spinel Co2FeS4 (300 K) was studied in r2SCAN, where its frequency ω at which the normalized cumulative κL reaches 50% equals 76 cm⁻¹ and its frequency ω at which the normalized cumulative κL reaches 90% equals 195 cm⁻¹. Within r²SCAN and r²SCAN+rVV10, Bi2AlSe2BrCl4 (space group P-1) is found to have an εs of 17.4. SrGaGeH (space group P3m1) was studied in r2SCAN, where its root-mean-square displacement of hydrogen along the c axis at 298 K equals 0.143 Å and its root mean square atomic displacement (H, ⊥ c, 298 K) equals 0.157 Å. Within r²SCAN with spin–orbit coupling, vanadium(III) nitride (space group I41md) (remark: The undoped crystal's own electrons and holes change the coefficient by 10 μV/K or more up to 10¹⁹ per cm³ at 300 K, up to 10²⁰ at 600 K and up to 10²⁰ at 900 K, and the second set's often at heavier doping and lower temperature too. Those values hang on the gap, and on giving electrons and holes the same relaxation time. r2SCAN usually makes a gap too narrow. HSE06 gives these bands a gap of 0.34 eV) is found to have an intrinsic thermopower at 300 K of 91 μV K⁻¹, an intrinsic thermopower at 600 K of 45 μV K⁻¹ and an intrinsic thermopower at 900 K of 34 μV K⁻¹.